{"compound": "Sc-Mg-Pd compound Sc3MgPd12", "space_group": "P4/mmm", "method": "r²SCAN", "N(EF) [per eV per atom]": 0.71}
{"compound": "Ti-Ta-Rh compound Ti2TaRh5", "space_group": "Pbam", "method": "r²SCAN", "N(EF) [per eV per atom]": 0.33}
{"compound": "Y-Ru-Rh compound Y2RuRh", "space_group": "P4/mmm", "method": "r²SCAN", "N(EF) [per eV per atom]": 0.44}
{"compound": "La-Ti-Ir-Ga compound LaTiIr2Ga", "space_group": "I-4m2", "method": "r²SCAN", "N(EF) [per eV per atom]": 0.73}